Computed values

| formula | theory | remark | result |
|---|---|---|---|
| a-Ge48As14Te30Se8 | r2SCAN+rVV10 | a learned potential made the glass | material density 5.301 g/cm³; E 33.7 GPa; mean coordination number (MCN) 3.12; avg. bond length 2.594 Å; per-atom formation energy 0.0548 eV/atom |
| amorphous As45Te37Se18 | r2SCAN with HSE06's shift | a learned potential made the glass; this method failed a lab check: Tauc gap, between like materials | theoretical optical band gap (Tauc) 0.877 eV |